DFT results

CaCu6Si2 (P4/mmm, tetragonal), Sb_Si, 1 of 8 replaced
functional: DFT-r2SCAN
cell parameter a: 4.090 angstrom
c: 7.756 angstrom
mean distance between the dopant and its 6 nearest neighbours: 2.585 angstrom
relative change in mean atomic volume: 2.544 %

CsRbTl2I4 (P2/m, monoclinic), neutral V_Tl (site 2 of 2), 32-atom host supercell
functional: DFT-r2SCAN
mean radial shift ⟨Δr⟩ of the defect's first neighbours (negative if inward): 0.077 angstrom
maximum host-atom displacement Δr_max: 0.146 angstrom

Ta2Rh5Ni (Pbam, orthorhombic), Pt_Ni, 1 of 4 replaced
functional: DFT-r2SCAN
substitution energy E_sub: -0.70 eV

LaCu2InO4 (P-3m1), (11-20) surface, 3.6 Å film
functional: DFT-HSE06
theoretical band-gap energy: 2.50 eV

Y5RhPd4 (P4/mmm), (110) surface, 9.8 Å film
functional: DFT-HSE06
E_vac − EF: 3.25 eV

Hf2TiGa2 (P4/mbm, tetragonal), (100) surface plane, 3.5 Å thick film
functional: DFT-r2SCAN
average distance from each atom to its closest neighbor: 2.753 angstrom
separation of the film's two opposite outermost atomic planes: 2.269 angstrom
minimum interatomic distance: 2.717 angstrom

Y3VO6 (R-3, rhombohedral), Cl_O (site 2 of 2), 1 of 24 replaced
functional: B1WC
remark: doubtful
theoretical largest gap near EF: 1.227 eV

Y6Zn5Al (Cmmm, orthorhombic), neutral Al_Y (next to 1 Al and 7 Zn), 36-atom host supercell
functional: DFT-r2SCAN
electronic DOS in a window of about ±0.4 eV centered on the Fermi energy: 0.671 states/eV per atom

Ba2ScPbO6 (Fm-3m, cubic), neutral V_Sc, 40-atom host supercell
functional: vdW-DF2
remark: doubtful: the average over energy may be far from the value at the Fermi level itself, and can even change the other way
electronic DOS in a window of about ±0.4 eV centered on the Fermi energy: 0.896 states/eV per atom

Ta5Nb6Pd (Immm, orthorhombic)
functional: MACE-MPA-0 (machine-learned potential)
arithmetic mean of the Voigt and Reuss shear moduli: 46.84 GPa
VRH Young's modulus: 130.1 GPa
Hill-averaged Poisson ratio: 0.388
polycrystalline longitudinal sound velocity: 4.612 km/s
transverse sound velocity vt of the polycrystalline aggregate: 1.971 km/s
Debye temperature (elastic): 253.0 K

Hg3Zn2Te5 (Imm2), (100) surface, 8.9 Å film
functional: DFT-HSE06
electron affinity: 3.81 eV

CsF2 (I4/mmm, tetragonal), (001) surface plane, 17.8 Å thick film
functional: DFT-PBEsol
E_vac − EF: 6.87 eV

Si3CO8 (C2)
functional: DFT-r2SCAN
mean separation ⟨d⟩ between silicon and its 4 closest neighbors: 1.623 angstrom
mean separation ⟨d⟩ between carbon and its 4 closest neighbors: 1.385 angstrom

Ti3Nb2W2N7 (P3m1, trigonal)
functional: DFT-PBEsol
single-crystal elastic constant C33: 768.3 GPa
single-crystal elastic constant C44: 200.8 GPa
Hill-averaged Poisson ratio: 0.228

Mg2Cd3ZnS6 (P3m1, trigonal), Cu_Cd (site 1 of 3), 1 of 12 replaced
functional: DFT-r2SCAN
substitution energy E_sub: 1.74 eV

BaMg2Au2 (I4/mmm), Ni substituting for Au, 1 in 10
functional: DFT-r2SCAN
cell parameter a: 4.469 angstrom
c: 12.45 angstrom
mean distance between the dopant and its 5 nearest neighbours: 2.716 angstrom
relative change in mean atomic volume: -1.563 %